HSE06 gives Cu_Mg in ordered Mg0.25Zn0.75Se [P-43m, No. 215] (an ordered alloy) (remark: less sure for a partly filled d or f shell; a charge may not be stable; the host's gap may be too narrow; this method missed its lab check) a transition level ε(1+/0) measured from the VBM of 0.05 eV and a transition level ε(1+/0) measured down from the CBM of 2.59 eV.